Computed values

compound & symmetry & theory & bulk elastic modulus [GPa] \\
\hline
Hf3CN2 & P2/m & MACE-MPA-0 (machine-learned potential) & 291 \\